{"formula": "La4Ga2O9", "sg": "P21/c", "case": "(20-1) surface, ending in GaO2 over La4O5", "xc": "DFT (r2SCAN)", "surface energy [J m⁻²]": 1.00}
{"formula": "(100) triclinic Bi₂AgF₁₂ surface", "sg": "P-1", "case": "top layer F, then 2 F", "xc": "r²SCAN+rVV10", "surface energy [J m⁻²]": 0.23}
{"formula": "(101) tetragonal IrSr₂N₂ surface", "sg": "I4/mmm", "case": "top layer Sr, then N", "xc": "DFT (r2SCAN)", "surface energy [J m⁻²]": 1.04}
{"formula": "(100) Heusler GaNbNi₂ surface", "case": "top layer a half layer of Ni, then NbGa", "xc": "DFT (r2SCAN)", "surface energy [J m⁻²]": 2.52}
{"formula": "(001) tetragonal TiYSi surface", "sg": "P4/nmm", "case": "top layer Y, then Si", "xc": "DFT (r2SCAN)", "surface energy [J m⁻²]": 0.83}
{"formula": "(110) orthorhombic GaZnON surface", "sg": "Pmc2₁", "case": "top layer GaZnON, then GaZnON", "xc": "DFT (r2SCAN)", "surface energy [J m⁻²]": 1.64}
{"formula": "(20-1) monoclinic Nb₅HfC₄ surface", "sg": "C2/m", "case": "top layer a half layer of Nb, then Nb and 2 C", "xc": "DFT (r2SCAN)", "surface energy [J m⁻²]": 3.18}
{"formula": "(10-10) trigonal Zn₆PtCa₂ surface", "sg": "P-3m1", "case": "top layer CaZn, then 2 Zn", "xc": "DFT (r2SCAN)", "surface energy [J m⁻²]": 0.77}
{"formula": "(110) monoclinic AgNiC₂O₆ surface", "sg": "C2/c", "case": "top layer a half layer of O, then a half layer of O and C", "xc": "r²SCAN+U", "surface energy [J m⁻²]": 0.45}
{"formula": "(103) tetragonal Ru₂NdGe₂ surface", "sg": "I4/mmm", "case": "top layer Ru, then Ge", "xc": "DFT (r2SCAN)", "surface energy [J m⁻²]": 1.53}
{"formula": "(001) tetragonal Ag₄BaTe₃ surface", "sg": "P4/mmm", "case": "top layer a half layer of Ba, then Te", "xc": "r²SCAN+rVV10", "surface energy [J m⁻²]": 0.59}
{"formula": "(110) orthorhombic Mg₅Y₃ surface", "sg": "Cmmm", "case": "top layer a half layer of Mg, then YMg", "xc": "DFT (r2SCAN)", "surface energy [J m⁻²]": 1.01}
{"formula": "(100) orthorhombic rubidium tetrathiomolybdate surface", "sg": "Pnma", "case": "top layer RbS₂, then S, a half layer of Mo and Rb", "xc": "r²SCAN+rVV10", "surface energy [J m⁻²]": 0.34}
{"formula": "(01-12) rhombohedral Cu₃NiMg₂ surface", "sg": "R-3m", "case": "top layer a half layer of Cu, then Mg", "xc": "DFT (r2SCAN)", "surface energy [J m⁻²]": 1.55}
{"formula": "(10-10) trigonal calcium arsenide surface", "sg": "P-3m1", "case": "top layer a half layer of Ca, then CaAs", "xc": "r²SCAN+rVV10", "surface energy [J m⁻²]": 0.86}
{"formula": "GdAl2", "sg": "Fd-3m", "case": "(100) surface, ending in half a plane of Gd over 2 Al", "xc": "DFT (r2SCAN)", "surface energy [J m⁻²]": 1.42}
{"formula": "MnAl2", "sg": "Cmcm", "case": "(131) surface, ending in MnAl2 over MnAl2", "xc": "DFT (r2SCAN)", "surface energy [J m⁻²]": 1.26}
{"formula": "(131) monoclinic Bi₅La₆Te surface", "sg": "C2/m", "case": "top layer Bi5La6Te, then Bi5La6Te", "xc": "r²SCAN+rVV10", "surface energy [J m⁻²]": 0.64}
{"formula": "(100) orthorhombic NiTb₃Si₂ surface", "sg": "Pnma", "case": "top layer Si, then Tb", "xc": "DFT (r2SCAN)", "surface energy [J m⁻²]": 1.31}
{"formula": "Fe5Al2Si", "sg": "I4/mmm", "case": "(100) surface, ending in Fe5Al2Si over Fe5Al2Si", "xc": "DFT (r2SCAN)", "surface energy [J m⁻²]": 1.87}
{"formula": "(110) monoclinic MgAlO₅P surface", "sg": "P2₁/c", "case": "top layer O, then O, O and P", "xc": "DFT (r2SCAN)", "surface energy [J m⁻²]": 1.62}
{"formula": "(100) monoclinic cesium hydrogen sulfate surface", "case": "top layer O, then H", "xc": "DFT (r2SCAN)", "surface energy [J m⁻²]": 0.11}
{"formula": "(110) tetragonal HfBa₂S₄ surface", "sg": "I4/mmm", "case": "top layer a half layer of S, then Ba₂HfS₂", "xc": "r²SCAN+rVV10", "surface energy [J m⁻²]": 0.66}
{"formula": "KNa2CuO2", "sg": "I4mm", "case": "(100) surface, ending in KNa2CuO2 over KNa2CuO2", "xc": "DFT (r2SCAN)", "surface energy [J m⁻²]": 0.49}
{"formula": "(010) orthorhombic BeZnSe₂ surface", "sg": "Pna2₁", "case": "top layer Se, then ZnBe, pattern: 1 of 2 that end so", "xc": "DFT (r2SCAN)", "surface energy [J m⁻²]": 0.42}
{"formula": "(100) monoclinic europium aluminum borate surface", "sg": "C2", "case": "top layer O, then a half layer of O, AlB, a half layer of O and O", "xc": "DFT (r2SCAN)", "surface energy [J m⁻²]": 1.29}
{"formula": "(10-10) hexagonal CuBaAs surface", "sg": "P6₃/mmc", "case": "top layer a half layer of Ba, then CuAs", "xc": "r²SCAN+rVV10", "surface energy [J m⁻²]": 1.07}
{"formula": "trigonal Se", "sg": "P3121", "case": "(10-10) surface, ending in Se over Se and Se", "xc": "r²SCAN+rVV10", "surface energy [J m⁻²]": 0.19, "expt.": "Se (P3121): mean surface energy 0.291 J/m² (sessile drop)"}
{"formula": "(101) orthorhombic Hg₂Rb surface", "sg": "Imma", "case": "top layer 2 Hg, then Rb", "xc": "DFT (r2SCAN)", "surface energy [J m⁻²]": 0.32}
{"formula": "(111) tetragonal Ir₂MnCr surface", "sg": "P4/mmm", "case": "top layer Ir2MnCr, then Ir2MnCr", "xc": "DFT (r2SCAN)", "surface energy [J m⁻²]": 2.38}
{"formula": "(131) monoclinic ZrHf₂Mg₃N₆ surface", "sg": "C2/m", "case": "top layer ZrHf2Mg3N6, then ZrHf2Mg3N6", "xc": "DFT (r2SCAN)", "surface energy [J m⁻²]": 1.32}
{"formula": "(100) monoclinic Ta₂MnCa₂O₈ surface", "sg": "C2/c", "case": "top layer a half layer of Mn, then O", "xc": "r²SCAN+U", "surface energy [J m⁻²]": 0.77}